Computed values

the gas-phase dissociative ionization e⁻ + SeCl(NEt2) → Se(NEt2)⁺ + Cl + 2 e⁻ by ωB97M-V//ωB97X-D3(BJ) (remark: not checked against measurements) -> thermochemical threshold E_th(0 K) 10.06 eV